Simulation summary

Crystal, Symmetry, Method, Maximum linear thermal expansion coefficient over all directions at room temperature (HSE06) [ppm/°C]
gallium phosphide (GaP), -, first-order quasi-harmonic phonons in HSE06 (with r2SCAN's k-mesh correction), 4.9
chalcopyrite AgAlSe2, I-42d, first-order quasi-harmonic phonons in HSE06 (with r2SCAN's k-mesh correction), 14.5
tetragonal Ag2GeMgSe4, "I-4, #82", first-order quasi-harmonic phonons in HSE06 (with r2SCAN's k-mesh correction), 14.9